Calculated properties

Q: What does r²SCAN give for Bi at the S position in trigonal HgS (P3221, #154) (1 in 12) (remark: doubtful: it includes the strain energy of another functional's geometry)?
A: The substitution energy is 1.50 eV.

Q: What does PBEsol give for Hg substituting for In (next to 1 As and 3 Sb) in In2AlGaSb3As (P1) (1 in 8)?
A: The substitution energy is 0.68 eV.

Task: estimate the PET-OMat-S+D3(BJ) (machine-learned potential) result for Nb at the W position (site 1 of 4) in trigonal ordered WS1.75Se0.25 (P3m1, #156) (1 in 16).
Answer: substitution energy -0.82 eV

Q: What does MACE-MPA-0 (machine-learned potential) give for C substituting for N (site 1 of 2) in β-Ge3N4 (P63/m) (1 in 16)?
A: The substitution energy is 2.33 eV.

Task: estimate the SevenNet-0 (machine-learned potential) result for Sn at the In position in tetragonal InN4Sc2Y (I-4m2, #119) (under -0.75% of biaxial strain in the (001) plane, 1 in 5).
Answer: substitution energy 0.38 eV

Task: estimate the PBEsol result for S at the N position (site 2 of 7) in rhombohedral Al2N7Sc2Y3 (R3m, #160) (1 in 21) (remark: doubtful: it includes the strain energy of another functional's geometry).
Answer: substitution energy 0.48 eV

Q: What does PBEsol give for Ni at the Co position (6-fold site) in tetragonal Co9S8 (I4/mmm, #139) (1 in 18)?
A: The substitution energy is 0.46 eV.

Q: What does r²SCAN give for Cl substituting for C (site 5 of 5) in Al4HfZrC5 (Cm) (1 in 15)?
A: The substitution energy is -0.48 eV.

Task: estimate the PBEsol result for Cl substituting for Se in Ca4Te3Se (Pm-3m) (1 in 4).
Answer: substitution energy 0.19 eV

Q: What does PET-OMat-S (machine-learned potential) give for Al at the As position in lautite (AsCuS) (1 in 8)?
A: The substitution energy is -0.27 eV.

Task: estimate the PBEsol result for Ga at the Ge position in orthorhombic ordered TiSi0.5Ge0.5 (Pmmm, #47) (1 in 8).
Answer: substitution energy 0.12 eV

Q: What does SevenNet-l3i5 (machine-learned potential) give for Ni substituting for Co (next to 6 Co, 1 Ge and 6 Si) in Co4GeSi3 (R3) (1 in 16)?
A: The substitution energy is 0.27 eV.

Task: estimate the PET-OMAD-S (machine-learned potential) result for P at the S position in stannite-type CdCu2S4Sn (1 in 16).
Answer: substitution energy 1.03 eV

Task: estimate the MS2 result for Sb at the Si position in gamma-Ni2O4Si (1 in 4) (remark: doubtful: it includes the strain energy of another functional's geometry).
Answer: substitution energy 5.24 eV

Task: estimate the SevenNet-0 (machine-learned potential) result for Al at the Co position in monoclinic CoNi3Si4 (Pm, #6) (under +2% of biaxial strain in the (100) plane (on the ordered crystal's own axes), 1 in 4).
Answer: substitution energy 1.12 eV

Q: What does r²SCAN+D3(BJ)-ATM give for Cd substituting for Al (site 1 of 2) in Al2TaNbO8 (Cm) (1 in 6) (remark: doubtful: it includes the strain energy of another functional's geometry)?
A: The substitution energy is 7.98 eV.